Calculated properties

aluminium nitride, complex of a N monovacancy and Ga replacing Al, charge +2, spin 1/2, about Cs symmetry, nucleus: N with 3 Al at 1.88 to 1.91 Å and 1 Ga at 1.90 Å, 1.9 Å from the atom with the most spin / r2SCAN on HSE06 geometries (remark: in a test radical the isotropic part was over 25% off the all-electron value) / a_iso(¹⁴N): 6.79 MHz / ¹⁴N anisotropic hyperfine constant b (A∥ = a + 2b): 2.75 MHz